clean Cu(111), ordered monolayer of the carboxylic acid C11H5F17O2 (R-COOH → RCOO* + ½ H2, R = 1H,1H,2H,2H-perfluorodecyl)
functional: rev-vdW-DF2
remark: not checked against measurements; a small difference, which magnifies errors
energy change per molecule added on taking the packing density from 2.60 to 3.04 per nm² (negative if energy is released): -2.0 eV
energy change per molecule added on taking the packing density from 3.04 to 3.64 per nm² (negative if energy is released): -1.4 eV